## Fe3NiO4 (Pm-3m, cubic)
PET-OMat-S (machine-learned potential) results
shear modulus (Hill average): 39.58 GPa
Young's modulus (Hill average): 109.0 GPa
highest zone-centre vibration of the computed cell: 430.5 cm⁻¹
energy of mixing from FeO and NiO in the Fm-3m structure: 19.30 meV/atom
Poisson's ratio (Hill average): 0.377
longitudinal speed of sound in a polycrystal: 5.869 km/s

## ordered GaP0.25As0.75 (R3m, rhombohedral), (11-20) slab, 4.0-Å-thick slab
PBE results
electron affinity: 3.69 eV

## GaS (P63mc), sheet, 3 layers
PBEsol+D3 results
electron affinity: 3.92 eV

## GeSi9 (I-4m2), neutral Si vacancy (site 3 of 5), 50-atom cell, Ge-rich
MACE-MPA-0 (machine-learned potential) results
remark: doubtful: a label or description may not fit the structure that was computed
defect formation energy: 2.24 eV